Task: estimate the HSE06+D3 result for LiCd2InTe4 (space group I-42m).
Answer: magnetic moment per atom 0.0 μB/atom

Q: What does r2SCAN+U give for monoclinic BaCrTeO<sub>6</sub> (space group C2, monoclinic)?
A: The magnetic moment per atom is 0.0 μB/atom.

Task: estimate the Boltzmann equation in r2SCAN result for tetragonal ordered InAs<sub>0.5</sub>P<sub>0.5</sub> (space group P-4m2, tetragonal).
Answer: wave-like tunneling fraction of the lattice thermal conductivity at 300 K from the Boltzmann transport equation with r2SCAN 0.08 %, ratio of largest to smallest principal lattice thermal conductivity at 300 K from the phonon Boltzmann equation at the r²SCAN level 1.06, minimum principal component of κ<sub>ph</sub>(300 K) from the BTE at the r²SCAN level 39.88 W/m-K, r2SCAN Boltzmann-equation mean phonon linewidth relative to frequency at 300 K 0.88 % and directionally averaged lattice contribution to the thermal conductivity at 300 K (DFT, r2SCAN) 41.5 W/m-K

Task: estimate the r2SCAN with the coupling to phonons result for Y5SiS4 (space group I4/m).
Answer: γ (r2SCAN, with SOC correction if any) 10.60 mJ/(mol K²)

Task: estimate the Boltzmann equation in r2SCAN+U result for tetragonal YMg<sub>30</sub>NiO<sub>32</sub> (space group P4/mmm, tetragonal).
Answer: r2SCAN+U BTE mode-averaged phonon linewidth normalized by frequency at 300 K 1.11 %

Q: What does r2SCAN meta-GGA give for cubic Y<sub>2</sub>Ir<sub>2</sub>O<sub>7</sub> (space group Fd-3m, cubic)?
A: The largest atom-resolved magnetic moment is 0.50 Bohr magnetons, the magnetic polarization J is 0.18 T, the unsigned degree of spin polarisation at E<sub>F</sub> is 88 % and the energy advantage of parallel spin alignment over the best alternative arrangement is 7 meV per magnetic atom.

Task: estimate the G₀W₀@r2SCAN result for cubic Rb<sub>2</sub>HgAsBr<sub>6</sub> (space group Fm-3m, cubic).
Answer: G0W0/r2SCAN relative band narrowing at E<sub>F</sub> -4 %, occupied band width W<sub>occ</sub> (G0W0 starting from r²SCAN) 7.49 eV and quasiparticle renormalization factor Z at E<sub>F</sub> from G₀W₀ on top of r²SCAN 0.684

Task: estimate the GGA-PBEsol result for orthorhombic BaZn<sub>2</sub>Sb<sub>2</sub> (space group Pnma, orthorhombic).
Answer: volume per atom 27 Å^3/atom

Q: What does r2SCAN+rVV10 give for BaB4S7 (space group Pmn21)?
A: The calculated band gap is 3.1 eV.

Task: estimate the r2SCAN, Reuss's bound at 300 K result for hexagonal MgTa<sub>2</sub>N<sub>3</sub> (space group P6<sub>3</sub>/mcm, hexagonal).
Answer: r2SCAN-calculated K<sub>Reuss</sub> at 300 K 284.6 GPa

Q: What does r2SCAN meta-GGA give for tetragonal Fe<sub>2</sub>Ni<sub>3</sub> (space group I4/mmm, tetragonal)?
A: The volume per atom is 11 Å^3/atom.

Task: estimate the r2SCAN meta-GGA result for monoclinic Al<sub>2</sub>Si<sub>2</sub>O<sub>7</sub> (space group P2<sub>1</sub>/c, monoclinic).
Answer: calculated band gap 6.0 eV

Task: estimate the r2SCAN meta-GGA result for cubic Ti<sub>2</sub>TcAl (space group Fm-3m, cubic).
Answer: volume per atom 15 Å^3/atom

Task: estimate the HSE06 hybrid DFT result for cubic Cd<sub>2</sub>Sn<sub>3</sub>O<sub>8</sub> (space group P4<sub>3</sub>32, cubic).
Answer: calculated band gap 3.1 eV

Task: estimate the PBEsol, for the best-conducting or the mean polarisation result for monoclinic Sc<sub>7</sub>Ga<sub>2</sub>Te<sub>2</sub> (space group C2/m, monoclinic) (wavelength: 633, thickness: 10) (remark: above a zero of ε1 at 1.51 eV that is too damped to count).
Answer: lowest plasmon energy (best-conducting or mean polarization) 14.74 eV

Task: estimate the HSE06 hybrid DFT result for monoclinic RbCu<sub>3</sub>Se<sub>2</sub> (space group C2, monoclinic).
Answer: calculated lowest direct bandgap 1.14 eV and density ρ 5.65 g/cm^3

Task: estimate the r2SCAN+rVV10 result for orthorhombic K<sub>2</sub>Te<sub>3</sub> (space group Cmc2<sub>1</sub>, orthorhombic).
Answer: formation enthalpy -0.8 eV atom⁻¹

Q: What does r2SCAN meta-GGA give for the (111) surface of Mo5SiB2 (space group I4/mcm)?
A: The specific surface energy is 3.0 J/m^2.

Task: estimate the r2SCAN, from the Fermi surface result for orthorhombic TmCoSi<sub>2</sub> (space group Cmcm, orthorhombic).
Answer: ⟨ω<sub>p</sub>⟩ 4.85 eV

Task: estimate the r2SCAN+rVV10 result for tetragonal La<sub>3</sub>Ni<sub>2</sub>Si<sub>2</sub>N<sub>3</sub> (space group I4/mmm, tetragonal).
Answer: formation enthalpy -1.3 eV atom⁻¹

Task: estimate the r2SCAN meta-GGA result for the (118) surface plane of tetragonal TaMn<sub>2</sub>Pd<sub>9</sub> (space group I4/mmm, tetragonal).
Answer: specific surface energy 1.6 J/m^2

Q: What does r2SCAN meta-GGA give for the (110) surface plane of orthorhombic MgCoNi (space group Imma, orthorhombic)?
A: The specific surface energy is 1.9 J/m^2.

Q: What does r2SCAN+rVV10 give for monoclinic Bi<sub>3</sub>AlS<sub>6</sub> (space group P2<sub>1</sub>/m, monoclinic) (temperature: 300)?
A: The r2SCAN BTE lattice thermal conductivity along c at 300 K is 0.92 W/m-K.

Task: estimate the DFT-LDA result for the (0001) surface of Co2Ga3 (space group P-3m1) (no spin).
Answer: work function 4.8 eV

Task: estimate the HSE06 hybrid DFT result for trigonal Ag<sub>2</sub>GaAlO<sub>4</sub> (space group P-3m1, trigonal).
Answer: lattice thermal conductivity along the most conductive direction at 300 K from the Boltzmann transport equation with HSE06 26.05 W/m-K

Q: What does r2SCAN meta-GGA give for the (102) surface plane of tetragonal Sc<sub>2</sub>IrGa (space group P4/mmm, tetragonal)?
A: The specific surface energy is 1.4 J/m^2.

Task: estimate the r2SCAN meta-GGA result for cubic LiCd<sub>7</sub> (space group Fm-3m, cubic).
Answer: electrical resistivity of a square nanowire 8 nm wide at 300 K (r2SCAN, with any SOC correction) 23.4 micro-ohm cm, Drude relaxation time at 300 K 7.63 fs, phonon contribution to the resistivity at 77 K from Ziman's formula with the r2SCAN functional and any spin-orbit coupling (SOC) correction 2.32 micro-ohm cm, plasma energy ħω_p (r2SCAN) 7.81 eV, phonon-limited TCR at 300 K (r2SCAN, including any SOC correction) 0.342 % per K and r2SCAN electrical resistivity anisotropy ratio (max/min, including any SOC correction) 1.00

Task: estimate the HSE06 hybrid DFT result for orthorhombic Cs<sub>2</sub>MgS<sub>2</sub> (space group Ibam, orthorhombic).
Answer: calculated band gap 3.7 eV

Q: What does r2SCAN meta-GGA give for trigonal Rh<sub>7</sub>Ir<sub>2</sub> (space group P-31m, trigonal)?
A: The ω<sub>p</sub>,mid/ω<sub>p</sub>,max (principal values) is 1, the flat-surface solar absorptance is 17 %, the daylight transmittance at a film thickness of 10 nm is 9 %, the quasi-static Q<sub>LSPR</sub> (−ε<sub>1</sub>/ε<sub>2</sub>) at 633 nm is 0.99, the optical reflectance for 633 nm light is 81 % and the polarization contrast in reflectance at 633 nm is 0 points.

Task: estimate the phonons alone in r2SCAN, at 300 K result for rhombohedral Zr<sub>3</sub>N<sub>2</sub> (space group R-3c, rhombohedral).
Answer: r2SCAN electron mean free path at 300 K, including any spin-orbit correction 5.1 nm and phonon-limited electrical resistivity at 300 K (r2SCAN, including any spin-orbit correction) 44.72 micro-ohm cm

Task: estimate the r2SCAN+U result for the (121) surface plane of orthorhombic DyFeO<sub>3</sub>.
Answer: specific surface energy 1.4 J/m^2

Task: estimate the perturbation theory (r2SCAN) result for tetragonal AgCuCdSiSe<sub>4</sub> (space group I-4, tetragonal) (temperature: 600, bands: hse06, carriers: electrons, doping: 19).
Answer: high-frequency dielectric constant ε<sub>∞</sub> used in the AMSET calculation 7.8